- SnAuAgIn [No. 131]: r2SCAN meta-GGA density 10.60 g/cm³, mean distance to the nearest neighbour 3.020 Å, lattice constant a 4.271 Å, lattice constant c 9.242 Å, mean distance from the Sn site to its 12 nearest neighbours 3.104 Å